Computed values

* beta-RuP4: HSE calculated least direct gap 2.13 eV; vs measured: band gap 0.64 eV (h, triclinic, powder, 400 to 550 K, thermal gap, twice the resistivity activation energy, resistivity vs temperature)
* Ca2BaO3 [P-3m1]: HSE calculated least direct gap 4.07 eV, calculated band gap with spin-orbit coupling 3.85 eV
* BiNiO5As [P-1]: HSE calculated least direct gap 4.37 eV, calculated band gap with spin-orbit coupling 4.24 eV
* HfRhSr2O6 [C2/m]: HSE calculated least direct gap 1.49 eV
* As4S5 [P21]: HSE calculated least direct gap 2.61 eV
* Ga5Tl3Te8 [P422]: HSE calculated least direct gap 0.92 eV
* SnPtTe [Pca21]: r²SCAN calculated least direct gap 0.25 eV, calculated band gap with spin-orbit coupling 0.00 eV
* rucklidgeite (Bi2PbTe4) [R-3m]: HSE calculated least direct gap 0.78 eV
* Sr5Bi2O2 [P4/mmm]: HSE calculated least direct gap 1.19 eV, calculated band gap with spin-orbit coupling 0.63 eV, density 5.67 g/cm³, energy above competing phases 53 meV/atom
* CsAs5S8 [Cm]: r2SCAN+rVV10 calculated least direct gap 0.99 eV
* Cu2MgIn2S5 [C2]: HSE calculated least direct gap 1.56 eV, density 4.12 g/cm³, energy above competing phases 22 meV/atom
* Mg4ZnSe5 [R3m]: HSE calculated least direct gap 3.05 eV, calculated band gap with spin-orbit coupling 2.92 eV